Computed values

Within rev-vdW-DF2, decomposition of adsorbed CC(C)O to adsorbed CCO and adsorbed atomic carbon on the Mo(110) surface (remark: not checked against measurements) is found to have a reaction energy with each species adsorbed separately of -0.70 eV.

Within DFT (PBEsol), off-center Ni_Sc in scandium trialuminide (No. 221) (remark: not checked against measurements) is found to have a ΔE$_{f}$ relative to the most stable Ni site (Al-rich limit set by E$_{f}$ = 0 for a native defect) of 0.00 eV, a ΔE$_{f}$ relative to the most stable Ni site (Sc-rich limit set by E$_{f}$ = 0 for a native defect) of 3.00 eV and a defect formation energy relative to the lowest-energy Ni site, with chemical potentials halfway between their extremes of 1.31 eV.

Within harmonic transition-state theory on rev-vdW-DF2, CH$_{3}$CHNCH$_{3}$(ads) → CH$_{3}$CNCH$_{3}$(ads) + H(ads) on Si-terminated IrSi(011) (axes b < a < c) (remark: this method missed its lab check on barriers) is found to have a 200 °C forward rate constant, log10(k/s⁻¹) of 9.5, a 300 °C forward rate constant, log10(k/s⁻¹) of 10.0, a 400 °C forward rate constant, log10(k/s⁻¹) of 10.3, a log₁₀(k_−1/s⁻¹), reverse step, per site with θ = 1 for each reacting adsorbate, T = 300 °C of 6.3 and a log10 of the fraction of gas-phase collisions with the surface that lead to reaction at 300 °C of 0.0.

A Ga atom (bonded to 4 O at 1.80 to 1.88 Å) (the lower in coupling of 2 such) in amorphous In-Ga-Zn-O (In:Ga:Zn = 2:2:1) (defect-free, quenched sample 6) was studied in r²SCAN with semicore states (remark: such values missed their lab check; a learned potential made the glass), where its C_Q(⁷¹Ga) equals 15.9 MHz.

the gas-phase reaction GeCl3(NEt2) → GeCl3 + NEt2 was studied in ωB97M-V//PBE0-D3(BJ) (remark: not checked against measurements), where its enthalpy of bond dissociation at 298 K equals 293.4 kJ mol⁻¹, its G(products) − G(reactants) at 298 K and 1 bar equals 237 kJ mol⁻¹, its G(products) − G(reactants) at 500 K and 1 bar equals 197 kJ mol⁻¹ and its G(products) − G(reactants) at 700 K and 1 bar equals 157 kJ mol⁻¹.

An In atom (bonded to 5 O; 3.95 Å from the defect) at interstitial H (charge -1; as a hydroxyl; nearest metals Zn at 2.4 Å, Zn at 2.4 Å, Zn at 2.6 Å, In at 2.9 Å and In at 3.0 Å) in amorphous In-Ga-Zn-O (In:Ga:Zn = 2:1:2) was studied in LAK on r²SCAN geometries (remark: such values missed their lab check, which had only other elements; a learned potential made the glass; it may ionize in a larger cell; metals trap two of the electrons, and in HSE06 such forms are almost never as stable as charge +1; includes a lasting rearrangement of the glass), where its ¹¹⁵In C_Q equals -272 MHz.

The H–Mg complex ($\mathrm{H_{i}}$–$\mathrm{Mg_{Ga}}$) in wurtzite gallium nitride (charge 0, Cs symmetry, local vibrational mode: the 4th highest of 4, mostly of atoms other than the defect's H, in a phonon gap) was studied in DFT (r2SCAN), where its squared amplitude of the normalised mass-weighted eigenvector on one N atom at a distance of 1.03 Å from the defect H equals 0.73, its fraction of the mode's kinetic energy on a nearby Mg atom equals 0.12 and its proportion of the vibrational mode's kinetic energy localised on the hydrogen of the defect equals 0.05.

Within scalar-relativistic r²SCAN, the Cl + I system (two neutral atoms in free space) (lowest electronic state found, relative to the separate atoms) (remark: not checked against measurements) is found to have an interaction energy at a separation of 0.25 Å of 9367.7 eV, an interaction energy at a separation of 0.3 Å of 6236.8 eV, an interaction energy at a separation of 0.35 Å of 4213.9 eV, an interaction energy at a separation of 0.4 Å of 2958.8 eV, an interaction energy at a separation of 0.45 Å of 2152.9 eV and an interaction energy at a separation of 0.5 Å of 1617.0 eV.

Within HSE06 ΔSCF, a Hf atom (bonded to 6 O at 2.03 to 2.18 Å; 6.1 Å into the amorphous HfSiO4 from the interface) in a stack of Si(001) with an overlayer of HfSiO$_{4}$ (remark: atoms' shifts narrowly missed their lab check; one small model of the interface; a final state kept from drawing electrons into an empty level; the frozen core made Hf's shifts 21% too large in test molecules) is found to have a Hf 4f core-level shift with respect to the mean binding energy in the a-HfSiO$_{4}$ interior of 0.36 eV.

a rearranged form of amorphous SiO2 with OH, after adsorbing 0.7 HCl per nm² (1.45 nm² cell) was studied in r²SCAN+rVV10 (remark: one patch of a glass that a learned potential made), where its E$_{VBM}$ − E$_{vac}$ for the upper half of the slab equals -8.32 eV and its conduction band minimum of the slab's upper half relative to vacuum equals -1.89 eV.

The reaction Mo(cht)(CO)3 → C10H7MoO3* + H* (by C-H scission; Mo(cht)(CO)3 = tricarbonyl(cycloheptatriene)molybdenum) at a full inhibitor layer of (dimethylamino)trimethylsilane (bound by SiMe3(NMe2) → SiC5H14N* + ½ H2; 2.0 per nm²), less one molecule per cell, on clean W(110) (1.48 nm² cell, gas at 10 Pa) was studied in transition-state theory on r²SCAN+rVV10 (remark: not checked against measurements; an unconfirmed saddle; assumes that the H is carried off; other bonds change too; with estimated vibrations), where its log10 of the net turnover frequency in s⁻¹ at 150 °C, neglecting competing reactions equals 4.2, its log10 of the net turnover frequency in s⁻¹ at 250 °C, neglecting competing reactions equals 4.1 and its log10 of the net turnover frequency in s⁻¹ at 350 °C, neglecting competing reactions equals 4.1.

Within ωB97M-V//ωB97X-D3(BJ), the gas-phase ion-pair formation e⁻ + VO(OiPr)3 → VO(OiPr)2⁻ + OiPr⁺ (rearranged) + e⁻ (remark: not checked against measurements) is found to have a thermodynamic threshold energy at 0 K of 7.75 eV.

interstitial molecular O$_{2}$ in amorphous indium gallium oxide (In:Ga = 2:1) (at a site beside a void where it rests at charge 0 as a triplet O2 molecule, with O bonded to In at 2.46 Å, and O bonded to no metal) was studied in DD-PBE0 (remark: a learned potential made the glass; not checked against measurements, and a related check on crystals missed; one site in one model), where its effective correlation energy U_eff equals 0.61 eV.

Within r²SCAN on r²SCAN+rVV10 geometries, an isolated slab with 8 metal-atom layers built from bulk ferroelectric Pca21 ZrO$_{2}$ in the (011) orientation (polar axis c, with 1 × (O replaced by 2 Cl) on each face per 38 Å² cell, faces named by its polarization as cut) (remark: not checked against measurements; the film left that phase as it relaxed, and what it became depends on the search; rough, as the bare film leaves this phase) is found to have an E(products) − E(reactants) per O replaced by 2 Cl when the clean slab reacts with HCl and liberates H$_{2}$O of -1.634 eV.

Ni at an interstitial site ($\mathrm{Ni_{i}}$) in monoclinic hafnium oxide (charge +1, spin 1/2, about Ci symmetry, nucleus: Ni with 4 O at 1.98 to 1.99 Å and 2 Hf at 2.47 to 2.48 Å, part of the defect and with the most spin) was studied in DD-PBE0 on HSE06 geometries (remark: not checked against measurements), where its ⁶¹Ni quadrupole coupling constant equals -16.8 MHz.

Within ωB97M-V//ωB97X-D3(BJ), the gas-phase dissociative ionization e⁻ + Ru(MeCp)H → RuH⁺ + MeCp + 2 e⁻ (remark: not checked against measurements; a ground state's spin is unsure) is found to have a thermodynamic threshold energy at 0 K of 11.95 eV.